Relaxed structures from a DFT study of the etch step (*N)Si(OH)3 + H2O(g) + H2O(g) → *NH + H2O(g) + Si(OH)4(g) (H2O breaking the last Si-N back bond, with a second H2O as the proton's relay; once the site has reacted with 2 H2O; the site also has a dative bond to *NH2) on β-Si3N4(10-10) with 4.5 NH2 and 4.5 NH per nm²

They can include metastable forms, forms that only their symmetry keeps from distorting, and reference structures, such as a clean host or a free molecule. Many lattices were held, and may come from another functional. Learned potentials proposed many of the starting structures, and made any amorphous part.

A slab (37 H, 53 N, 5 O and 36 Si atoms), relaxed in r2SCAN+rVV10 with the first 48 atoms held:
131
Lattice="11.5584 0 0 -1.5723 11.451 0 0 0 27.5" pbc="T T F"
H 10.957 0.417 6
H 8.768 2.325 6
H 6.58 4.234 6
H 4.391 6.142 6
H 2.203 8.051 6
H 0.014 9.96 6
H 4.838 0.961 7.159
H 2.649 2.869 7.159
H 0.461 4.778 7.159
H 9.831 6.686 7.159
H 7.642 8.595 7.159
H 5.454 10.504 7.159
Si 10.872 0.317 7.477
Si 8.683 2.225 7.477
Si 6.495 4.134 7.477
Si 4.306 6.042 7.477
Si 2.118 7.951 7.477
Si -0.071 9.859 7.477
N 5.232 0.477 7.955
N 9.247 0.663 7.975
N 3.044 2.386 7.955
N 7.058 2.571 7.975
N 0.855 4.294 7.955
N 4.87 4.48 7.975
N 10.225 6.203 7.955
N 2.681 6.388 7.975
N 8.037 8.111 7.955
N 0.493 8.297 7.975
N 5.848 10.02 7.955
N 9.863 10.205 7.975
N 0.355 1.511 8.179
N 9.725 3.42 8.179
N 7.536 5.328 8.179
N 5.348 7.237 8.179
N 3.159 9.145 8.179
N 0.971 11.054 8.179
Si 1.998 1.187 8.629
Si -0.191 3.095 8.629
Si 9.18 5.003 8.629
Si 6.991 6.912 8.629
Si 4.803 8.82 8.629
Si 2.614 10.729 8.629
Si 6.138 1.516 8.997
Si 3.95 3.425 8.997
Si 1.761 5.333 8.997
Si -0.427 7.242 8.997
Si 8.943 9.15 8.997
Si 6.754 11.059 8.997
N 7.259 0.609 9.931
N 5.067 2.508 9.937
N 2.874 4.408 9.942
N 0.688 6.32 9.941
N 10.051 8.236 9.944
N 7.866 10.142 9.94
N 2.102 1.261 10.356
N -0.078 3.166 10.362
N 9.295 5.079 10.364
N 7.107 6.991 10.366
N 4.921 8.905 10.367
N 2.752 10.832 10.37
Si 3.268 0.404 11.308
Si 1.048 2.256 11.322
Si 10.424 4.167 11.317
Si 8.231 6.075 11.32
Si 6.035 7.974 11.327
Si 3.892 9.934 11.325
Si 7.405 0.777 11.645
Si 5.224 2.675 11.651
Si 3.017 4.555 11.662
Si 0.818 6.455 11.67
Si 10.174 8.362 11.674
Si 8.001 10.289 11.656
H 0.889 8.75 12.05
N 9.029 0.421 12.109
N 6.862 2.35 12.096
N 4.654 4.233 12.137
N 2.467 6.139 12.112
N 9.632 9.954 12.132
N 0.219 7.99 12.167
N 4.226 1.445 12.262
N 1.973 3.34 12.284
N -0.232 5.252 12.296
N 9.117 7.168 12.31
N 6.941 9.085 12.307
N 4.836 10.994 12.335
N 0.155 1.244 12.421
N 9.552 3.15 12.424
N 7.361 5.052 12.418
N 5.169 6.938 12.414
N 0.776 10.956 12.447
N 3.152 8.897 12.484
H 5.471 10.356 12.829
Si 10.085 1.559 12.873
Si 7.916 3.474 12.871
Si 5.726 5.373 12.882
Si 3.527 7.272 12.875
Si -0.867 11.108 12.861
H 7.322 8.633 13.132
H 0.02 4.879 13.202
H 9.458 6.744 13.164
H 1.299 10.506 13.19
H 4.088 1.399 13.262
H 2.094 3.083 13.254
H 2.851 9.363 13.337
H 5.654 0.075 13.842
N 10.009 1.211 14.562
N 7.815 3.149 14.562
N 5.628 5.112 14.586
N 3.325 7.014 14.568
N -0.859 10.739 14.563
O 5.292 0.225 14.76
H 2.349 7.066 14.845
H 6.879 3.282 14.935
H 9.759 10.684 14.942
H 9.096 1.436 14.952
H 4.731 5.421 14.959
H 0.362 9.495 14.951
H 10.717 1.664 15.128
H 8.468 3.664 15.141
H 6.363 5.563 15.119
H -0.352 11.421 15.126
H 3.819 7.66 15.177
O 1.24 9.141 15.272
H 4.144 11.009 15.315
H 3.828 0.448 15.794
O 3.182 0.102 16.444
Si 1.763 9.932 16.584
O 3.337 9.455 16.714
H 3.678 9.437 17.611
O 0.961 9.517 17.947
H 0.573 10.248 18.431

A slab (37 H, 53 N, 5 O and 36 Si atoms), relaxed in r2SCAN+rVV10 with the first 48 atoms held:
131
Lattice="11.5584 0 0 -1.5723 11.451 0 0 0 27.5" pbc="T T F"
H 10.957 0.417 6
H 8.768 2.325 6
H 6.58 4.234 6
H 4.391 6.142 6
H 2.203 8.051 6
H 0.014 9.96 6
H 4.838 0.961 7.159
H 2.649 2.869 7.159
H 0.461 4.778 7.159
H 9.831 6.686 7.159
H 7.642 8.595 7.159
H 5.454 10.504 7.159
Si 10.872 0.317 7.477
Si 8.683 2.225 7.477
Si 6.495 4.134 7.477
Si 4.306 6.042 7.477
Si 2.118 7.951 7.477
Si -0.071 9.859 7.477
N 5.232 0.477 7.955
N 9.247 0.663 7.975
N 3.044 2.386 7.955
N 7.058 2.571 7.975
N 0.855 4.294 7.955
N 4.87 4.48 7.975
N 10.225 6.203 7.955
N 2.681 6.388 7.975
N 8.037 8.111 7.955
N 0.493 8.297 7.975
N 5.848 10.02 7.955
N 9.863 10.205 7.975
N 0.355 1.511 8.179
N 9.725 3.42 8.179
N 7.536 5.328 8.179
N 5.348 7.237 8.179
N 3.159 9.145 8.179
N 0.971 11.054 8.179
Si 1.998 1.187 8.629
Si -0.191 3.095 8.629
Si 9.18 5.003 8.629
Si 6.991 6.912 8.629
Si 4.803 8.82 8.629
Si 2.614 10.729 8.629
Si 6.138 1.516 8.997
Si 3.95 3.425 8.997
Si 1.761 5.333 8.997
Si -0.427 7.242 8.997
Si 8.943 9.15 8.997
Si 6.754 11.059 8.997
N 7.262 0.612 9.933
N 5.083 2.517 9.93
N 2.873 4.406 9.945
N 10.054 8.23 9.942
N 7.866 10.14 9.939
N 0.692 6.323 9.951
N 4.93 8.906 10.347
N 2.095 1.247 10.374
N -0.095 3.18 10.355
N 9.28 5.087 10.363
N 7.088 6.99 10.361
N 2.728 10.843 10.381
Si 1.042 2.276 11.31
Si 10.417 4.185 11.317
Si 8.219 6.089 11.315
Si 6.033 7.989 11.326
Si 3.904 9.934 11.296
Si 3.261 0.393 11.371
Si 7.412 0.777 11.647
Si 5.231 2.677 11.644
Si 2.997 4.547 11.669
Si 0.821 6.45 11.683
Si 10.171 8.358 11.663
Si 7.991 10.288 11.654
N 9.036 0.422 12.121
N 6.871 2.36 12.108
N 4.647 4.232 12.115
N 9.647 9.96 12.104
N 2.466 6.131 12.157
N 0.216 7.991 12.191
H 0.899 8.752 12.162
N 4.197 1.494 12.313
N 1.973 3.325 12.296
N -0.217 5.242 12.291
N 9.121 7.171 12.284
N 6.951 9.083 12.294
N 4.807 11.029 12.257
N 0.108 1.266 12.372
N 9.532 3.183 12.432
N 7.334 5.087 12.425
N 5.159 6.959 12.428
N 3.149 8.904 12.428
N 0.804 11.033 12.639
Si -0.889 11.16 12.769
Si 10.061 1.602 12.864
Si 7.898 3.514 12.875
Si 5.69 5.384 12.856
Si 3.51 7.314 12.872
H 3.577 1.924 12.997
H 7.212 8.711 13.198
H 5.073 10.641 13.153
H 1.612 3.419 13.251
H -0.192 5.042 13.284
H 9.187 6.969 13.274
H 2.934 9.465 13.259
H 4.822 0.143 13.692
H -0.481 7.744 14.053
Si 1.215 10.938 14.405
O 2.905 10.959 14.35
N -0.821 10.918 14.53
N 10.012 1.472 14.6
N 7.832 3.281 14.59
N 5.511 5.065 14.551
N 3.183 7.28 14.581
H 9.985 0.516 14.941
H 9.157 1.927 14.939
H 6.892 3.432 14.948
H 4.558 4.925 14.861
H 2.7 6.472 14.95
O -1 7.736 14.883
H -1.169 10.016 14.854
H 0.01 2.695 15.013
H 0.427 0.218 15.13
O 0.862 3.176 15.055
H 8.441 3.925 15.09
H 1.928 8.908 15.091
H 1.502 2.457 15.208
H 5.975 5.693 15.198
H 3.921 7.555 15.216
O 1.132 9.466 15.173
O 2.631 0.935 15.268
H 3.511 1.217 15.542
H -0.36 8.152 15.48

A slab (37 H, 53 N, 5 O and 36 Si atoms), relaxed in r2SCAN+rVV10 with the first 48 atoms held:
131
Lattice="11.5584 0 0 -1.5723 11.451 0 0 0 27.5" pbc="T T F"
H 10.957 0.417 6
H 8.768 2.325 6
H 6.58 4.234 6
H 4.391 6.142 6
H 2.203 8.051 6
H 0.014 9.96 6
H 4.838 0.961 7.159
H 2.649 2.869 7.159
H 0.461 4.778 7.159
H 9.831 6.686 7.159
H 7.642 8.595 7.159
H 5.454 10.504 7.159
Si 10.872 0.317 7.477
Si 8.683 2.225 7.477
Si 6.495 4.134 7.477
Si 4.306 6.042 7.477
Si 2.118 7.951 7.477
Si -0.071 9.859 7.477
N 5.232 0.477 7.955
N 9.247 0.663 7.975
N 3.044 2.386 7.955
N 7.058 2.571 7.975
N 0.855 4.294 7.955
N 4.87 4.48 7.975
N 10.225 6.203 7.955
N 2.681 6.388 7.975
N 8.037 8.111 7.955
N 0.493 8.297 7.975
N 5.848 10.02 7.955
N 9.863 10.205 7.975
N 0.355 1.511 8.179
N 9.725 3.42 8.179
N 7.536 5.328 8.179
N 5.348 7.237 8.179
N 3.159 9.145 8.179
N 0.971 11.054 8.179
Si 1.998 1.187 8.629
Si -0.191 3.095 8.629
Si 9.18 5.003 8.629
Si 6.991 6.912 8.629
Si 4.803 8.82 8.629
Si 2.614 10.729 8.629
Si 6.138 1.516 8.997
Si 3.95 3.425 8.997
Si 1.761 5.333 8.997
Si -0.427 7.242 8.997
Si 8.943 9.15 8.997
Si 6.754 11.059 8.997
N 7.256 0.606 9.943
N 5.075 2.52 9.923
N 2.876 4.417 9.936
N 0.691 6.322 9.946
N 10.049 8.224 9.939
N 7.866 10.144 9.943
N 2.106 1.235 10.372
N -0.058 3.198 10.361
N 9.286 5.08 10.36
N 7.095 6.983 10.362
N 4.936 8.905 10.356
N 2.721 10.818 10.378
Si 1.048 2.263 11.311
Si 10.42 4.173 11.318
Si 8.222 6.07 11.318
Si 6.04 7.977 11.326
Si 3.887 9.918 11.297
Si 3.268 0.388 11.366
Si 5.239 2.689 11.63
Si 7.385 0.766 11.669
Si 3.006 4.544 11.658
Si 0.819 6.445 11.673
Si 10.16 8.345 11.66
Si 7.995 10.289 11.661
N 6.86 2.354 12.107
N 4.649 4.241 12.108
N 2.461 6.117 12.133
H 0.875 8.755 12.101
N 9.65 9.949 12.088
N 9.01 0.407 12.158
N 0.21 7.984 12.18
N 4.22 1.495 12.255
N 2.004 3.299 12.323
N -0.209 5.232 12.287
N 9.115 7.159 12.291
N 6.944 9.082 12.302
N 4.784 10.991 12.326
N 0.119 1.241 12.359
N 9.537 3.153 12.398
N 7.344 5.061 12.423
N 5.166 6.951 12.428
N 3.123 8.856 12.397
N 0.836 11.029 12.648
Si -0.871 11.133 12.771
Si 10.073 1.575 12.881
H 2.599 2.696 12.894
Si 7.915 3.484 12.883
Si 5.706 5.372 12.863
Si 3.514 7.275 12.867
H 5.351 10.404 12.938
H 2.609 9.324 13.133
H 4.381 1.234 13.224
H 7.239 8.69 13.188
H -0.283 5.123 13.291
H 9.213 6.941 13.276
H 3.526 11.087 13.721
H -0.372 7.729 14.045
H 1.117 3.485 14.075
Si 1.207 10.997 14.443
N -0.781 10.84 14.515
O 2.897 11.197 14.461
N 10.12 1.319 14.582
N 7.858 3.183 14.572
N 5.564 5.043 14.554
N 3.21 7.202 14.567
H -1.072 9.894 14.768
H 4.621 4.98 14.913
H 2.637 6.451 14.926
O -0.905 7.64 14.862
H 9.208 1.347 15.024
H 10.714 2.026 15.024
O 0.877 3.349 15.013
H 6.964 3.417 14.99
H 0.24 0.051 15.06
H 8.605 3.6 15.116
H 1.399 2.56 15.246
H 6.123 5.605 15.185
H 3.95 7.426 15.217
H 2.059 9.043 15.188
O 1.2 9.489 15.16
O 2.541 0.974 15.312
H 3.406 1.331 15.544
H -0.3 8.018 15.515

A slab (37 H, 53 N, 5 O and 36 Si atoms), relaxed in r2SCAN+rVV10 with the first 48 atoms held:
131
Lattice="11.5584 0 0 -1.5723 11.451 0 0 0 27.5" pbc="T T F"
H 10.957 0.417 6
H 8.768 2.325 6
H 6.58 4.234 6
H 4.391 6.142 6
H 2.203 8.051 6
H 0.014 9.96 6
H 4.838 0.961 7.159
H 2.649 2.869 7.159
H 0.461 4.778 7.159
H 9.831 6.686 7.159
H 7.642 8.595 7.159
H 5.454 10.504 7.159
Si 10.872 0.317 7.477
Si 8.683 2.225 7.477
Si 6.495 4.134 7.477
Si 4.306 6.042 7.477
Si 2.118 7.951 7.477
Si -0.071 9.859 7.477
N 5.232 0.477 7.955
N 9.247 0.663 7.975
N 3.044 2.386 7.955
N 7.058 2.571 7.975
N 0.855 4.294 7.955
N 4.87 4.48 7.975
N 10.225 6.203 7.955
N 2.681 6.388 7.975
N 8.037 8.111 7.955
N 0.493 8.297 7.975
N 5.848 10.02 7.955
N 9.863 10.205 7.975
N 0.355 1.511 8.179
N 9.725 3.42 8.179
N 7.536 5.328 8.179
N 5.348 7.237 8.179
N 3.159 9.145 8.179
N 0.971 11.054 8.179
Si 1.998 1.187 8.629
Si -0.191 3.095 8.629
Si 9.18 5.003 8.629
Si 6.991 6.912 8.629
Si 4.803 8.82 8.629
Si 2.614 10.729 8.629
Si 6.138 1.516 8.997
Si 3.95 3.425 8.997
Si 1.761 5.333 8.997
Si -0.427 7.242 8.997
Si 8.943 9.15 8.997
Si 6.754 11.059 8.997
N 7.259 0.607 9.926
N 5.077 2.515 9.927
N 2.879 4.412 9.937
N 0.693 6.321 9.949
N 10.056 8.233 9.939
N 7.865 10.14 9.939
N 4.932 8.908 10.347
N 2.086 1.245 10.386
N -0.091 3.177 10.363
N 9.281 5.085 10.364
N 7.094 6.993 10.363
N 2.724 10.844 10.384
Si 1.05 2.288 11.324
Si 10.417 4.183 11.323
Si 8.229 6.095 11.322
Si 6.043 7.998 11.327
Si 3.911 9.943 11.297
Si 3.264 0.396 11.384
Si 7.415 0.792 11.634
Si 5.241 2.687 11.638
Si 3.026 4.573 11.65
Si 0.827 6.457 11.677
Si 10.179 8.375 11.658
Si 7.996 10.3 11.652
N 9.041 0.439 12.1
N 6.883 2.38 12.073
N 4.666 4.25 12.105
N 2.48 6.149 12.141
N 9.66 9.989 12.085
N 0.227 8.001 12.182
H 0.915 8.757 12.164
N 4.813 11.046 12.247
N 4.206 1.506 12.318
N 2.005 3.351 12.281
N -0.207 5.245 12.289
N 9.137 7.183 12.283
N 6.961 9.094 12.288
N 9.544 3.183 12.444
N 7.355 5.094 12.444
N 5.175 6.97 12.436
N 3.162 8.916 12.436
N 0.14 1.316 12.47
N 0.813 11.05 12.666
Si -0.881 11.164 12.804
Si 10.046 1.588 12.889
Si 7.908 3.508 12.889
Si 5.711 5.393 12.862
Si 3.525 7.325 12.869
H 3.585 1.944 12.993
H 1.712 3.488 13.244
H 7.141 8.793 13.236
H 5.013 10.71 13.18
H -0.324 5.173 13.293
H 9.186 6.997 13.277
H 2.955 9.482 13.267
H 4.782 0.179 13.699
H -0.398 7.664 14.021
H 0.612 2.409 14.231
O 2.913 10.963 14.349
Si 1.219 10.896 14.443
N -0.779 10.831 14.548
N 9.964 1.213 14.571
N 7.807 3.191 14.577
N 5.536 5.065 14.554
N 3.203 7.273 14.579
H -1.101 9.892 14.786
H 9.008 1.172 14.909
H 4.589 4.931 14.883
H 2.7 6.472 14.939
O -0.884 7.569 14.866
O 0.879 2.88 15.038
H 6.917 3.485 14.97
H 0.294 0.038 15.14
H 8.558 3.584 15.132
H 1.98 8.841 15.05
H 10.472 1.852 15.179
H 6.031 5.667 15.202
H 3.952 7.518 15.213
O 1.181 9.394 15.151
O 2.66 0.837 15.402
H 1.556 2.261 15.381
H -0.27 8.024 15.462
H 3.554 1.106 15.641

A slab (37 H, 53 N, 5 O and 36 Si atoms), relaxed in r2SCAN+rVV10 with the first 48 atoms held:
131
Lattice="11.5584 0 0 -1.5723 11.451 0 0 0 27.5" pbc="T T F"
H 10.957 0.417 6
H 8.768 2.325 6
H 6.58 4.234 6
H 4.391 6.142 6
H 2.203 8.051 6
H 0.014 9.96 6
H 4.838 0.961 7.159
H 2.649 2.869 7.159
H 0.461 4.778 7.159
H 9.831 6.686 7.159
H 7.642 8.595 7.159
H 5.454 10.504 7.159
Si 10.872 0.317 7.477
Si 8.683 2.225 7.477
Si 6.495 4.134 7.477
Si 4.306 6.042 7.477
Si 2.118 7.951 7.477
Si -0.071 9.859 7.477
N 5.232 0.477 7.955
N 9.247 0.663 7.975
N 3.044 2.386 7.955
N 7.058 2.571 7.975
N 0.855 4.294 7.955
N 4.87 4.48 7.975
N 10.225 6.203 7.955
N 2.681 6.388 7.975
N 8.037 8.111 7.955
N 0.493 8.297 7.975
N 5.848 10.02 7.955
N 9.863 10.205 7.975
N 0.355 1.511 8.179
N 9.725 3.42 8.179
N 7.536 5.328 8.179
N 5.348 7.237 8.179
N 3.159 9.145 8.179
N 0.971 11.054 8.179
Si 1.998 1.187 8.629
Si -0.191 3.095 8.629
Si 9.18 5.003 8.629
Si 6.991 6.912 8.629
Si 4.803 8.82 8.629
Si 2.614 10.729 8.629
Si 6.138 1.516 8.997
Si 3.95 3.425 8.997
Si 1.761 5.333 8.997
Si -0.427 7.242 8.997
Si 8.943 9.15 8.997
Si 6.754 11.059 8.997
N 7.259 0.6 9.95
N 5.079 2.526 9.934
N 2.871 4.415 9.943
N 0.686 6.319 9.94
N 10.063 8.233 9.933
N 7.867 10.135 9.953
N 4.903 8.895 10.349
N 2.119 1.278 10.353
N -0.078 3.174 10.366
N 9.301 5.102 10.371
N 7.089 6.994 10.369
N 2.724 10.817 10.355
Si 3.213 0.336 11.344
Si 1.049 2.247 11.314
Si 10.414 4.163 11.319
Si 8.215 6.061 11.326
Si 5.991 7.961 11.312
Si 3.855 9.906 11.296
Si 7.369 0.734 11.675
Si 5.189 2.644 11.659
Si 2.99 4.532 11.67
Si 0.813 6.429 11.661
Si 10.141 8.327 11.654
Si 7.971 10.265 11.676
H 0.806 8.78 11.934
N 6.825 2.31 12.142
N 4.621 4.209 12.142
N 2.436 6.104 12.144
N 9.614 9.912 12.137
N 8.997 0.38 12.184
N 0.204 7.975 12.154
N 4.179 1.424 12.31
N 1.962 3.31 12.311
N -0.257 5.257 12.288
N 6.939 9.029 12.304
N 4.759 10.983 12.285
N 0.134 1.206 12.384
N 9.524 3.131 12.398
N 7.313 5.029 12.381
N 5.117 6.934 12.398
N 9.053 7.191 12.354
N 3.079 8.856 12.396
N 0.789 10.85 12.455
H 8.268 7.781 12.681
Si -0.814 11.073 12.735
Si 10.076 1.552 12.848
H 4.747 0.849 12.927
Si 7.885 3.464 12.864
Si 5.684 5.366 12.863
Si 3.48 7.278 12.876
H 2.417 9.329 13.008
H 2.378 2.83 13.102
H -0.102 4.969 13.245
H 6.571 9.184 13.237
H 4.828 10.715 13.265
H 0.298 8.172 13.87
H 1.505 11.138 13.935
H 9.195 7.786 14.29
N 10.077 1.293 14.58
N 7.823 3.192 14.572
N 5.615 5.141 14.578
N 3.291 7.092 14.58
N -1.006 10.841 14.585
H 3.692 0.859 14.744
O 0.297 8.404 14.847
H 9.682 11.388 14.828
H 6.905 3.43 14.946
H 4.721 5.469 14.946
H 2.331 6.974 14.885
O 1.857 11.389 14.867
H 9.137 1.365 14.965
O 9.164 8.431 15.024
H -0.202 11.328 15.011
H 10.633 1.993 15.068
H 8.509 3.725 15.096
H 6.338 5.66 15.067
H 3.69 7.866 15.107
H 3.399 10.492 15.138
O 4.291 10.078 15.196
Si -1.008 9.207 15.339
H 4.68 10.449 15.994
O -0.937 9.613 16.91
H -1.086 8.922 17.557

A slab (31 H, 53 N and 35 Si atoms), relaxed in r2SCAN+rVV10 with the first 48 atoms held:
119
Lattice="11.5584 0 0 -1.5723 11.451 0 0 0 27.5" pbc="T T F"
H 10.957 0.417 6
H 8.768 2.325 6
H 6.58 4.234 6
H 4.391 6.142 6
H 2.203 8.051 6
H 0.014 9.96 6
H 4.838 0.961 7.159
H 2.649 2.869 7.159
H 0.461 4.778 7.159
H 9.831 6.686 7.159
H 7.642 8.595 7.159
H 5.454 10.504 7.159
Si 10.872 0.317 7.477
Si 8.683 2.225 7.477
Si 6.495 4.134 7.477
Si 4.306 6.042 7.477
Si 2.118 7.951 7.477
Si -0.071 9.859 7.477
N 5.232 0.477 7.955
N 9.247 0.663 7.975
N 3.044 2.386 7.955
N 7.058 2.571 7.975
N 0.855 4.294 7.955
N 4.87 4.48 7.975
N 10.225 6.203 7.955
N 2.681 6.388 7.975
N 8.037 8.111 7.955
N 0.493 8.297 7.975
N 5.848 10.02 7.955
N 9.863 10.205 7.975
N 0.355 1.511 8.179
N 9.725 3.42 8.179
N 7.536 5.328 8.179
N 5.348 7.237 8.179
N 3.159 9.145 8.179
N 0.971 11.054 8.179
Si 1.998 1.187 8.629
Si -0.191 3.095 8.629
Si 9.18 5.003 8.629
Si 6.991 6.912 8.629
Si 4.803 8.82 8.629
Si 2.614 10.729 8.629
Si 6.138 1.516 8.997
Si 3.95 3.425 8.997
Si 1.761 5.333 8.997
Si -0.427 7.242 8.997
Si 8.943 9.15 8.997
Si 6.754 11.059 8.997
N 7.258 0.607 9.94
N 5.064 2.511 9.937
N 2.873 4.414 9.94
N 0.687 6.321 9.941
N 10.05 8.232 9.943
N 7.864 10.141 9.943
N 2.124 1.274 10.356
N -0.07 3.164 10.364
N 9.298 5.079 10.363
N 7.102 6.985 10.366
N 4.92 8.891 10.362
N 2.757 10.815 10.363
Si 3.27 0.388 11.298
Si 1.045 2.241 11.326
Si 10.415 4.151 11.315
Si 8.22 6.061 11.315
Si 6.03 7.968 11.328
Si 3.908 9.932 11.315
Si 7.402 0.763 11.663
Si 5.212 2.656 11.656
Si 3.002 4.54 11.66
Si 0.799 6.433 11.67
Si 10.152 8.341 11.673
Si 7.98 10.279 11.668
H 0.862 8.718 11.949
N 9.025 0.408 12.142
N 6.843 2.335 12.116
N 4.635 4.218 12.133
N 2.449 6.127 12.117
N 9.607 9.919 12.145
N 0.204 7.97 12.169
N 4.196 1.44 12.288
N 1.96 3.33 12.301
N -0.239 5.227 12.312
N 9.116 7.135 12.323
N 6.936 9.06 12.311
N 4.798 11.007 12.319
N 0.152 1.203 12.396
N 9.529 3.127 12.389
N 7.339 5.034 12.395
N 5.152 6.924 12.409
N 0.753 10.9 12.378
N 3.155 8.895 12.482
Si -0.877 11.075 12.843
Si 10.094 1.57 12.9
Si 7.909 3.465 12.866
Si 5.711 5.355 12.862
Si 3.512 7.263 12.859
H 1.256 10.296 13.013
H 5.285 10.476 13.035
H 4.541 1.015 13.14
H 0.13 4.756 13.131
H 9.545 6.64 13.097
H 7.351 8.583 13.104
H 2.3 2.904 13.155
H 2.968 9.388 13.349
N -0.95 10.767 14.542
N 10.12 1.483 14.61
N 7.848 3.188 14.562
N 5.626 5.093 14.572
N 3.289 7.028 14.558
H 4.712 5.337 14.945
H 2.344 6.854 14.873
H -1.299 9.873 14.851
H 10.699 0.731 14.971
H 6.963 3.452 14.982
H 9.219 1.527 15.068
H 8.618 3.575 15.095
H 6.323 5.612 15.096
H 3.78 7.611 15.222
H -0.239 11.121 15.165

A slab (31 H, 53 N and 35 Si atoms), relaxed in r2SCAN+rVV10 with the first 48 atoms held:
119
Lattice="11.5584 0 0 -1.5723 11.451 0 0 0 27.5" pbc="T T F"
H 10.957 0.417 6
H 8.768 2.325 6
H 6.58 4.234 6
H 4.391 6.142 6
H 2.203 8.051 6
H 0.014 9.96 6
H 4.838 0.961 7.159
H 2.649 2.869 7.159
H 0.461 4.778 7.159
H 9.831 6.686 7.159
H 7.642 8.595 7.159
H 5.454 10.504 7.159
Si 10.872 0.317 7.477
Si 8.683 2.225 7.477
Si 6.495 4.134 7.477
Si 4.306 6.042 7.477
Si 2.118 7.951 7.477
Si -0.071 9.859 7.477
N 5.232 0.477 7.955
N 9.247 0.663 7.975
N 3.044 2.386 7.955
N 7.058 2.571 7.975
N 0.855 4.294 7.955
N 4.87 4.48 7.975
N 10.225 6.203 7.955
N 2.681 6.388 7.975
N 8.037 8.111 7.955
N 0.493 8.297 7.975
N 5.848 10.02 7.955
N 9.863 10.205 7.975
N 0.355 1.511 8.179
N 9.725 3.42 8.179
N 7.536 5.328 8.179
N 5.348 7.237 8.179
N 3.159 9.145 8.179
N 0.971 11.054 8.179
Si 1.998 1.187 8.629
Si -0.191 3.095 8.629
Si 9.18 5.003 8.629
Si 6.991 6.912 8.629
Si 4.803 8.82 8.629
Si 2.614 10.729 8.629
Si 6.138 1.516 8.997
Si 3.95 3.425 8.997
Si 1.761 5.333 8.997
Si -0.427 7.242 8.997
Si 8.943 9.15 8.997
Si 6.754 11.059 8.997
N 7.256 0.608 9.938
N 5.069 2.513 9.94
N 2.873 4.413 9.938
N 0.686 6.319 9.939
N 10.049 8.234 9.947
N 7.864 10.14 9.94
N 2.125 1.276 10.356
N -0.069 3.165 10.364
N 9.296 5.074 10.364
N 7.101 6.986 10.366
N 4.919 8.894 10.362
N 2.753 10.817 10.364
Si 3.274 0.394 11.301
Si 1.05 2.249 11.323
Si 10.416 4.15 11.317
Si 8.22 6.061 11.316
Si 6.024 7.964 11.327
Si 3.902 9.931 11.315
Si 7.387 0.767 11.66
Si 5.228 2.665 11.66
Si 3.004 4.541 11.658
Si 0.799 6.436 11.668
Si 10.158 8.344 11.681
Si 7.979 10.261 11.661
H 0.873 8.721 11.964
N 9.008 0.387 12.127
N 6.862 2.343 12.133
N 4.637 4.222 12.129
N 2.449 6.127 12.114
N 0.21 7.973 12.164
N 9.605 9.926 12.156
N 4.208 1.446 12.282
N 1.965 3.329 12.306
N -0.238 5.23 12.303
N 9.111 7.142 12.318
N 6.934 9.052 12.319
N 4.796 11.003 12.32
N 0.15 1.215 12.397
N 9.545 3.116 12.403
N 7.335 5.037 12.39
N 5.146 6.924 12.406
N 0.757 10.922 12.394
N 3.148 8.894 12.479
Si 10.077 1.536 12.84
Si 7.924 3.494 12.909
Si 5.71 5.358 12.865
Si 3.509 7.262 12.858
Si -0.872 11.079 12.862
H 1.248 10.311 13.032
H 5.303 10.453 13.008
H 2.353 2.874 13.125
H 9.476 6.688 13.148
H 7.395 8.535 13.063
H 4.5 1.057 13.169
H 0.081 4.803 13.164
H 2.955 9.387 13.344
N 9.908 1.277 14.546
N -0.816 10.693 14.538
N 7.941 3.439 14.616
N 5.627 5.095 14.568
N 3.288 7.03 14.558
H 9.44 0.428 14.828
H 2.334 6.899 14.869
H 8.531 2.705 14.996
H 4.733 5.373 14.962
H 9.917 10.345 15.001
H 10.709 1.444 15.138
H 7.042 3.503 15.074
H 6.374 5.528 15.099
H 3.788 7.62 15.21
H -0.262 11.253 15.17
